r²SCAN predicts that an O atom (bonded to 1 Ga and 2 Zn; 2.93 Å from the defect) at interstitial H (charge -1; as a hydroxyl; nearest metals Ga at 2.4 Å, Zn at 2.5 Å, Zn at 2.5 Å, Zn at 2.6 Å and Zn at 3.0 Å) in amorphous Ga-Zn mixed oxide with a molar Ga-to-Zn ratio of 1:5 (remark: not checked against measurements; a learned potential made the glass; it may ionize in a larger cell; metals trap two of the electrons, and in HSE06 such forms are almost never as stable as charge +1; includes a lasting rearrangement of the glass; without the cell's charged background, about 0.2 eV higher per unit of positive charge; with the core hole its sign may differ) has an initial-state contribution to the O 1s binding energy shift from the average over O atoms in the defect-free film of -0.13 eV and an O 1s BE shift (initial state only, same atom, defective minus pristine) of -0.16 eV.
PBE0-D3(BJ)/SMD//B3LYP-D4 gives Si–Si bond rupture in aqueous medium with OH⁻ as the etching species (silicon represented by the cluster Si(OH)F2–SiH3) (explicit solvation by 3 further H2O, 1 mol dm⁻³ etchant, associative mechanism as an alternative to the lowest route found) (remark: this method missed its lab check) a Gibbs free energy of activation ΔG‡ at 25 °C for the greatest climb from the reactants or any previously reached minimum of 50.1 kJ mol⁻¹.
r2SCAN+rVV10 gives P21/c monoclinic Hf0.5Zr0.5O2 with 6.25% Al and 6.25% Sc cation-site substitution and 3.12% compensating O-site vacancies (zero stress, one Hf14Zr14Al2Sc2O62 special quasirandom structure (SQS)) (remark: not checked against measurements) a smallest pseudocubic lattice constant of 5.085 angstrom, a middle pseudocubic lattice parameter of 5.167 angstrom and a largest pseudocubic lattice parameter of 5.256 angstrom.
RPBE//r2SCAN+rVV10 gives a rearranged form of bare β-Ga2O3(010), after replacing 10.2 O per nm² by S (1.37 nm² supercell) (remark: a rebuilt layer, which a real surface needn't reach) a surface-modification-induced change in vacuum level relative to the electrostatic potential at the slab center of -0.31 eV.
r2SCAN ΔSCF on r2SCAN+rVV10 geometries predicts that a C atom (bonded to 3 H and Si; one of 2 alike) of intact adsorbed SiMe2(NMe2)2 on bare (111)-oriented copper surface (adsorbate coverage of 1.14 per nm²) (remark: its lab check passed, but had no case like this; the hole is probably overscreened in this small cell) has a C 1s BE (vs. EF, one-point calibration to experiment) of 284.73 eV.
PBE0-D3(BJ)//ωB97X-D3(BJ) predicts that the formation of Mo(BCl2O)Cl5 from MoOCl4 and BCl3 via gas-phase addition (remark: not checked against measurements) has an enthalpy of reaction at 298 K of 21.8 kJ mol⁻¹.
PBEsol ΔSCF on r2SCAN+rVV10 geometries gives a surface Mo atom (bonded to 10 Mo, and to O and C of the adsorbate; 0.1 Å above the adsorbate-free surface's top heavy atom) beside the adsorbed product of the step Cu(acac)2 → Cu(acac)* + acac* on bare Mo(110) (coverage 0.89 per nm²) (remark: its lab check passed, but had no case like this; the product may have lower forms) a Mo 3d5/2 BE (vs. EF, one-point calibration to experiment) of 227.89 eV and a molybdenum 3d5/2 core-electron binding energy shift (ΔCEBE) from the same level in the substrate of 0.00 eV.
DD-r2SCAN + one-dimensional multiphonon theory with HSE06 coupling predicts that N on Si's site in diamond cubic Si in Fd-3m (net spin 1 μB at charge 0 and 0 μB at charge -1) (remark: such values missed their lab check badly, and real capture can be far faster) has a direct multiphonon electron capture cross-section at room temperature, charge state 0 of 4.9e-14 cm².
r²SCAN gives A7 P in R-3m (r2SCAN structure) (remark: without dispersion, so weakly bound layers or chains may lie too far apart) a Sharvin conductance per unit area through the (0001) plane of 0.175 ×10¹⁵ S/m², a Sharvin conductance per unit area through the (10-10) plane of 0.198 ×10¹⁵ S/m², a Sharvin conductance per unit area through the (11-20) plane of 0.202 ×10¹⁵ S/m² and a Sharvin conductance per unit area through the (10-11) plane of 0.201 ×10¹⁵ S/m².
r2SCAN with HSE06 band edges predicts that a hydrogen-for-oxygen substitution in zircon-type hafnium orthosilicate (μi = μi(pure element) for every species) (remark: not checked against measurements) has a formation energy ΔEf with the Fermi level at the center of the bandgap of 5.02 eV and a favoured charge state with the Fermi energy at the middle of the band gap of 1 e.
DLPNO-CCSD(T)/CBS//B3LYP-D4 plus ωB97M-V/SMD solvation with no outer waters predicts that the aqueous equilibrium [Ag(H2O)5]⁺ + C3H4N2 ⇌ [Ag(C3H4N2)(H2O)2]⁺ + 3 H2O (ligand, in any protonation state: imidazole) (remark: the same calculation in ωB97M-V/SMD missed its lab check; the method's mean absolute error on like measurements is 9.5 log units; a structure keeps a stray imaginary mode) has a log₁₀ K_bind (25 °C) of 8.0.
ωB97M-V//ωB97X-D3(BJ) gives the gas-phase dissociation GeCl3(OPh)⁺ → GeCl3⁺ + OPh (remark: not checked against measurements) a dissociation energy D_0 of 2.98 eV.
ωB97M(2)//PBE0-D3(BJ) gives the gas-phase reaction Y(NHMe)3 → Y(NHMe)2 + NHMe (remark: not checked against measurements) a bond dissociation enthalpy, ΔH_298 of 362.5 kJ mol⁻¹.
RPBE ΔSCF on r2SCAN+rVV10 geometries predicts that an S atom (in OS; bonded to O, and to 2 Ru of the surface) of reacted SOCl2 (split into OS (on Al and Ru) and 2 × Cl (on Al and Ru)) on bare RuAl(110) (coverage 1.00 per nm²) (remark: its lab check passed, but had no case like this; other products may be lower) has a S 2p3/2 BE (vs. EF, one-point calibration to experiment) of 163.05 eV.
HISS predicts that the fluorine-on-oxygen substitutional defect in InGaZnO4 (amorphous) (parent site O, CN = 4: Ga (1.92 Å), Zn (1.94, 1.99, 2.06 Å)) (remark: a learned potential made the glass; not checked against measurements; one site in one model) has a V_O filling energy per ½F2 (charge 0 vacant, +1 occupied, εF at the CBM, negative if energy is released) of -4.41 eV and a V_O filling energy per ½F2 (charge +2 vacant, +1 occupied, εF at the CBM, negative if energy is released) of -5.56 eV.
r2SCAN+rVV10 on rescaled r2SCAN geometries gives the bound O–vacancy pair, with the vacancy on the Si site, in orthorhombic titanium disilicide in Fddd (O coordination: 1 Si + 2 Ti, incl. E_f of the Si vacancy, μ_O from O2(g), μ_Si from elemental Si) (remark: not checked against measurements) a heat of solution without zero-point correction of -0.58 eV and a dissolution energy with r2SCAN zero-point correction of -0.55 eV.